DFT results

r2SCAN predicts that the O self-interstitial (O(i)) in Ba2NdCu3O6 (P4/mmm) (remark: 4f moments left out) has a binding energy of an extra oxygen atom to the host lattice of 1.16 eV, a volume change on inserting one O atom of 0.3 Å^3, a total magnetic moment of the cell with one extra O atom relative to the pristine cell of 0.00 Bohr magnetons and an unsigned volume change induced by one extra oxygen atom of 0.3 Å^3.
r2SCAN predicts that interstitial O in Ba3SiO5 (I4/mcm) has a binding energy of an extra oxygen atom to the host lattice of 0.20 eV, a volume change on inserting one O atom of 12.9 Å^3 and a total magnetic moment of the cell with one extra O atom relative to the pristine cell of 0.00 Bohr magnetons.